According to r2SCAN, Sr₃CaSn₁₆ (Imm2) has a computed band gap with SOC of 0.00 eV. According to r²SCAN+U shifted to the HSE06 gap, MnTaNbO6 (P42nm) has a n(0) of 2.31, a clamped-ion dielectric permittivity ε(∞) of 5.32, a 589 nm refractive index of 2.44, an optical anisotropy Δn in the long-wavelength limit of 0.018, a double refraction for 589 nm light of 0.020 and an Abbe number V_d of 11. At the r2SCAN level, Na₂CuO₂ (Immm) shows an electron DOS effective mass of 1.3 mₑ, a CB effective density of states at room temperature of 3.8e+19 per cm³, a splitting between the lowest CB and the next like-spin CB of 0.14 eV, a m_h of 9.2 mₑ, a DOS effective mass m*_DOS (holes) of 11 mₑ and a N_v at room temperature of 9.6e+20 per cm³. At the r2SCAN level, ScPd₆Al₅ (Cmmm) shows an enthalpy of formation of -0.9 eV atom⁻¹. According to r2SCAN, V₁₀Si₆P (P3̄1m) has a total magnetic moment per atom of 0.1 Bohr magnetons per atom. According to r²SCAN + SOC, La₂Se₃ (Pnma) has a r²SCAN bandgap including SOC of 0.81 eV. In the lab, La2Se3 (I-43d) shows a band gap of 2.3 eV. At the r2SCAN level, Cs₂Na₃TlO₄ (P2₁/c) shows an average volume per atom of 19 Å3/atom. At the r²SCAN+rVV10 level, C₄H₄Ag₂O₄S (P2₁/c) shows an electric field gradient V_zz at S of -19.1 ×10²¹ V/m², an EFG asymmetry (S) of 0.74, a magnitude of the S quadrupole coupling constant of 32.1 MHz and a position of the highest-frequency peak in the sulfur NQR spectrum of 17.5 MHz. According to r²SCAN+rVV10, SrAgSBr (R-3m) has an Ag 4d orbital occupancy per atom of 9.9, a centroid of the occupied Ag 4d PDOS (E_VBM = 0) of -3.05 eV, a S 3p orbital occupancy per atom of 5.2, a centroid of the occupied S 3p PDOS (E_VBM = 0) of -2.29 eV, a Br 4p orbital occupancy per atom of 5.7 and a centroid of the occupied Br 4p PDOS (E_VBM = 0) of -2.20 eV. At the r2SCAN level, Bi₇Ti₄TaO₂₁ (C2) shows an energy offset between the first and second valence bands of 0.00 eV. According to r²SCAN+rVV10, Ce₃Br₇Cl (P3m1) has a total magnetic moment per atom of 0.4 Bohr magnetons per atom. According to r2SCAN, Zr₂Cu₅Zn₅ (Pmmm) has a Zr 4d orbital occupancy per atom of 3.5, a centroid of the occupied Zr 4d PDOS (E_F = 0) of -1.97 eV, a Cu 3d orbital occupancy per atom of 9.7, a centroid of the occupied Cu 3d PDOS (E_F = 0) of -3.46 eV, a Zn 3d orbital occupancy per atom of 10 and a centroid of the occupied Zn 3d PDOS (E_F = 0) of -7.57 eV. At the r2SCAN level, Sr₈PdIn₂ (C2/m) shows a Pd 4d orbital occupancy per atom of 9.7, a centroid of the occupied Pd 4d PDOS (E_F = 0) of -2.56 eV, an In 5s orbital occupancy per atom of 1.7, a centroid of the occupied In 5s PDOS (E_F = 0) of -5.05 eV, an In 5p orbital occupancy per atom of 3.7 and a centroid of the occupied In 5p PDOS (E_F = 0) of -0.92 eV. According to r2SCAN, Sr4CaNb3O12 (Im-3m) has an unscreened free-carrier plasma energy ħω_p of 2.13 eV, an energy of the lowest plasmon mode of 1.03 eV, a width of the transparent region above the plasmon frequency of 3.26 eV, a solar absorptivity of the opaque material of 81 %, a T_lum (film thickness 10 nm) of 97 % and a mean imaginary part of the interband dielectric function from 800 to 2500 nm of 0.10. According to r2SCAN, GdTa₄O₁₂ (Pm) has an electric field gradient V_zz at Gd of 10.7 ×10²¹ V/m², an EFG asymmetry (Gd) of 0.07, a magnitude of the Gd quadrupole coupling constant of 328 MHz and a position of the highest-frequency peak in the gadolinium NQR spectrum of 164 MHz. At the r2SCAN level, SrCuZn2Al (Imm2) shows an energy width ΔE of the hyperbolic window of 0.00 eV and a mean imaginary part of the interband dielectric function from 800 to 2500 nm of 30. According to r2SCAN, CaCo₅As₃ (Cmcm) has a Co–As nearest-neighbor distance of 2.25 Å, a Co–Co nearest-neighbor distance of 2.34 Å and a Ca–As nearest-neighbor distance of 3.07 Å. At the r²SCAN+rVV10 shifted to the HSE06 gap level, CsErS₂ (R3̄m) shows a refractive index perpendicular to the c axis at 589 nm of 2.29 and a RI at 589 nm (along c) of 2.23. According to HSE06, PtSbSe (P213) has a computed bandgap of 0.0 eV. According to r2SCAN, the 155Gd Mössbauer spectrum of Gd₃Sc₅O₁₂ (Ia3̄d) has a Gd Mössbauer isomer shift with respect to a source in SmPd₃ of 0.60 mm/s, a Gd Mössbauer quadrupole coupling constant e²qQ of 3.65 mm/s, an electric field gradient V_zz at Gd of 8.30 ×10²¹ V/m² and an EFG asymmetry (Gd) of 0.07. According to r2SCAN, Cu₃TaTeSe₃ (R3m) has a modulus of elasticity in shear of 24.5 GPa, a Young's modulus of elasticity of 60.3 GPa, a ν of 0.23, a density ρ of 6.45 g/cc, an incompressibility K of 37.3 GPa and an elastic anisotropy (universal index) of 0.12. According to r²SCAN+rVV10, Na3BaSr2Sb2As (Amm2) has a magnitude of the Sr quadrupole coupling constant of 29.2 MHz, a position of the highest-frequency peak in the strontium NQR spectrum of 4.86 MHz, an electric field gradient V_zz at Sb of -3.33 ×10²¹ V/m², an EFG asymmetry (Sb) of 0.93, a magnitude of the Sb quadrupole coupling constant of 43.7 MHz and a position of the highest-frequency peak in the antimony NQR spectrum of 11.7 MHz. At the r2SCAN level, Ca₃V₂O₈ (R3̄m) shows an average volume per atom of 13 Å3/atom. At the r²SCAN+U shifted to the HSE06 gap level, Na3Ca2WO6 (C2/m) shows a n(0) of 1.92, a clamped-ion dielectric permittivity ε(∞) of 3.70, a 589 nm refractive index of 1.96, an optical anisotropy Δn in the long-wavelength limit of 0.088, a double refraction for 589 nm light of 0.155 and a photon energy at which the direct absorption coefficient reaches 1 μm⁻¹ of 2.05 eV. According to r²SCAN+U, CsPu₃F₁₀ (C2/m) has an enthalpy of formation of -4.0 eV atom⁻¹. According to r2SCAN, YCuSb2 (P4/nmm) has a DOS at E_F of 0.30 per eV per atom. According to r2SCAN, LaCrOS2 (Pnma) has a ⟨V_Bader⟩(La) of 19.1 Å³, a ⟨V_Bader⟩(Cr) of 9.4 Å³, a ⟨V_Bader⟩(O) of 11.9 Å³ and a ⟨V_Bader⟩(S) of 24.0 Å³. At the r²SCAN+U shifted to the HSE06 gap level, LiMn₄O₈ (P2₁2₁2₁) shows a computed excess of the optical onset over the energy gap of 0.06 eV, a photon energy at which the direct absorption coefficient reaches 10 μm⁻¹ of 2.85 eV, an absorption coefficient at 589 nm from direct transitions of 0.00 per μm and an ideal solar conversion efficiency of a 0.5 micron thick PV cell without phonon-assisted absorption of 9.5 %. At the HSE06 level, C₁₀H₁₁Cl₄GaN₂ (Cmc2₁) shows a computed bandgap of 4.6 eV. According to r2SCAN, Nb₂MoIr (P4/mmm) has an imaginary part of the dielectric constant due to interband transitions at 0.5 eV of 72, an imaginary part of the dielectric constant due to interband transitions at 0.75 eV of 60, an imaginary part of the dielectric constant due to interband transitions at 1 eV of 48, an imaginary part of the dielectric constant due to interband transitions at 1.25 eV of 48, an imaginary part of the dielectric constant due to interband transitions at 1.5 eV of 53 and an imaginary part of the dielectric constant due to interband transitions at 2 eV of 35. According to r2SCAN, CaAgAu₄ (F4̄3m) has an electric field gradient V_zz at Ca of 0.00 ×10²¹ V/m² and an electric field gradient V_zz at Ag of 0.00 ×10²¹ V/m². At the r2SCAN level, Sc₂ZrGa (P4/mmm) shows a volume-normalized absorption cross section of a small nanosphere in water (400–700 nm) of 16 μm²/μm³ and a volume-normalized absorption cross section of a small nanosphere in water (700–1350 nm) of 5.4 μm²/μm³.